* breaking of the Si-N bond by NH$_{2}$O⁻(aq) in SiN_x modeled as the cluster SiF$_{3}$-NHSiH$_{3}$, plus 3 explicit H2O, etchant conc. 1 M, proceeding associatively: LC-ωPBE-D3(BJ)/SMD//B3LYP-D4 (remark: this method missed its lab check) ΔG$_{RC}$ relative to isolated reactants (T = 25 °C) 4.1 kJ mol⁻¹, G$_{rel}$ of the Si–N bond-forming, H-transfer transition state TS1 (25 °C, zero at separated reactants) 19.0 kJ mol⁻¹, ΔG for forming the first intermediate, an adduct, from the separate reactants at 25 °C -50.7 kJ mol⁻¹, Gibbs energy of the second transition state relative to the separated reactants (Si-O forms and Si-N breaks, 25 °C) -18.7 kJ/mol, Gibbs free energy change from the separated reactants to the second intermediate, an adduct, at 25 °C -68.3 kJ mol⁻¹, TS3 free energy referenced to the free reactants (Si-O bond making, 25 °C) -27.7 kJ mol⁻¹
* tetragonal zirconium(IV) oxide, chromium interstitial (Cr$_\text{i}$), Δμ$_{i}$ = 0 for all elements, relative to the elemental phases: rev-vdW-DF2 with HSE06 band edges (remark: a lower state may be missing; not checked against measurements) formation energy for E$_{F}$ in the middle of the band gap 1.06 eV, stable charge state q at midgap E$_{F}$ 3 e
* Ta substituting for Al at the Σ3 (112)[1-10] symmetric tilt grain boundary in CsCl-type NiAl, one solute atom per 0.80 nm²: RPBE (remark: not checked against measurements) E$_{seg}$,min (from a substitutional site in bulk NiAl, negative if bound) -0.06 eV
* CHCHCCHO* + O* -> CHCHCCO* + OH* on Cu (111): RPBE//rev-vdW-DF2 (remark: not checked against measurements) energy of reaction with all species adsorbed separately -0.35 eV
* otherwise adsorbate-free Si(001) 2×1 surface with one C atom in the subsurface directly under the adsorption site, reaction SiH2* → SiH* + H* (decomposition of an adsorbed fragment; the group's H moves to a surface Si atom that is two bonds from its site) bridging the two atoms of one dimer (Si and Si), 2.36 nm² simulation cell: HSE06-D3(BJ)//r2SCAN+rVV10 (remark: not checked against measurements) net energy change on reaction, ΔE -0.48 eV
* pseudomorphic Re overlayer on Pt(111): rev-vdW-DF2 (remark: the same calculation in r2SCAN+rVV10 missed its lab check on wetting) energy per atom to add ML 1, referenced to strain-free bulk metal (negative if wetting) 0.57 eV, differential formation energy per atom of monolayer 2 (reference: unstrained bulk metal) -0.40 eV, differential formation energy per atom of monolayer 3 (reference: unstrained bulk metal) 0.10 eV, energy per unit area to cover the bare substrate with one monolayer taken from the bulk metal 1.35 J m⁻², E$_{b}$ per atom at 1 ML vs. free atoms (positive = bound) 7.51 eV, ΔE$_{bury}$ per atom (first ML beneath one substrate layer) -0.89 eV
* methyl-terminated OSG (SiCOH) with Me/Si ≈ 0.33 (Si$_{30}$C$_{10}$O$_{55}$H$_{30}$ cell), reaction Si-O + H2O → Si-OH + H-O of one molecule with one Si-O bond, single typical site: bond length 1.62 Å, Si under attack with 4 O neighbors, departing O with 2 Si neighbors and a bond angle of 132°: transition-state theory on r2SCAN+rVV10 (remark: not checked against measurements; the glass is a bond-switching model; may be several orders of magnitude too high; no tunnelling or back reaction) log10 of the first-order rate constant in s⁻¹ at 25 °C for a molecule adjacent to the bond -20.0, log₁₀ k$_{eff}$ (effective rate per bond in s⁻¹, equilibrium with 1 bar gas, 25 °C) -20.2
* Si-O bond breaking by H$_{3}$PO$_{4}$ in the water-solvated Si(OSiH$_{3}$)(CH$_{3}$)$_{2}$-OSiH$_{3}$ cluster model of a low-permittivity organosilicate, direct reaction in 1 M etchant without forming an adduct, 3 extra explicit solvent waters: ωB97M-V/C-PCM//B3LYP-D4 (remark: this method missed its lab check) Gibbs free energy barrier at 25 °C (largest rise from the reactants or any preceding minimum) 99.8 kJ mol⁻¹, decadic logarithm of the Eyring–Polanyi rate per bond in s⁻¹ at 25 °C with etchant at 1 mol dm⁻³ -4.7
* Si-doped polar orthorhombic ZrO$_{2}$ (Pca2₁) with Si on 6.25% of cation sites, polar-phase (001) in-plane lattice, ε$_{∥}$ = +3%, this phase in its lowest-energy epitaxial orientation, single quasirandom Zr$_{30}$Si$_{2}$O$_{64}$ supercell: DFT-PBEsol (remark: not checked against measurements; the best-oriented polar phase is strongly distorted) relative phase energy with the monoclinic film taken as zero 72.0 meV per formula unit
* amorphous InGaZnO4, O atom (neighbours Ga at 1.87 Å (which has 3 O), In at 2.10 Å (5 O), Zn at 2.10 Å (5 O), Ga at 2.11 Å (5 O); 3.08 Å from the defect) at an O vacancy (charge +1; the missing O was bonded to 2 Ga and 1 Zn; nearest metals Ga at 1.7 Å, Zn at 1.9 Å, In at 2.8 Å, Ga at 2.8 Å and In at 3.4 Å): DFT-r2SCAN (remark: a learned potential made the glass; this form is never the stable one in HSE06) s contribution to the local spin moment in the PAW sphere 0.004 electrons, p contribution to the atom's net spin in its projector augmented-wave (PAW) sphere 0.057 electrons
* SiMe3F adsorbed on Ru(0001), with a quarter layer of O in hcp hollows (2×2), coverage 0.99 × 10¹⁴ cm⁻², molecular state: vdW-DF2 shortest F-Ru bond length between adsorbate and surface 2.41 angstrom
* Co substituting for Si at the coincidence interface of Si-terminated CoSi2(111) with Si-terminated 3C-SiC(111), one antisite atom per 1.10 nm², matched at 9:13 surface cells, rotated by 13.9°, SiC strained by 1.5% and 1.5%: DFT-PBEsol (remark: not checked against measurements; an idealized interface, with no sites tried inside the SiC) E$_{seg}$,min (from a substitutional site in bulk CoSi$_{2}$, negative if bound) -0.18 eV
* aq. reaction forming Ga(OH)$_{3}$(H$_{2}$O) plus Sn(OH)$_{4}$ from H$_{2}$O plus Sn(OH)$_{3}$(OGa(OH)$_{2}$(H$_{2}$O)), in pure water, 1 M undissociated molecules, continuum solvation only: r2SCAN-D4/SMD//B3LYP-D4 (remark: checked against only a few measurements) free-energy change ΔG from reactants to products at 25 °C 1.3 kJ mol⁻¹
* oxygen vacancy in amorphous mixed In–Zn oxide, metal ratio In:Zn = 5:1: HSE06 (relaxed in HSE06) (remark: a learned potential made the glass; not checked against measurements) σ of the lowest one-hop vacancy barrier over sites, charge +2 0.29 eV
* unsupported slab model of β-Ga$_{2}$O$_{3}$(100) built from 6 cation layers of the C2/m crystal, 2×1 slab supercell, top and bottom each binding 2 HCl per 35 Å² cell, (hkl) in the 12.2 × 3.0 × 5.8 Å setting: r2SCAN on r2SCAN+rVV10 geometries (remark: not checked against measurements) E$_{surf}$ (mean of both faces, relative to the crystal and free HCl at 0 K) -0.05 J m⁻², energy relative to the bulk β (C2/m) phase and free HCl at 0 K -8.4 meV per cation, ΔE$_{ads}$ per HCl vs. the bare slab (exothermic if negative) -0.794 eV
* amorphous In-Ga-Zn-O (In:Ga:Zn = 3:1:2), In atom (neighbours O at 2.05, 2.08, 2.14, 2.17 and 2.19 Å; nearest metal In at 3.36 Å; 5.17 Å from the defect) at an O vacancy (charge +1; the missing O was bonded to 1 In, 1 Ga and 2 Zn; nearest metals Ga at 1.8 Å, In at 2.0 Å, Zn at 2.6 Å, Zn at 2.8 Å and Zn at 2.9 Å): LAK on r2SCAN geometries (remark: a learned potential made the glass; the structure isn't a minimum in HSE06; this form is never the stable one in HSE06) s contribution to the local spin moment in the PAW sphere 0.002 electrons, p contribution to the atom's net spin in its projector augmented-wave (PAW) sphere 0.002 electrons, l = 2 spin population in the atom's PAW augmentation sphere 0.001 electrons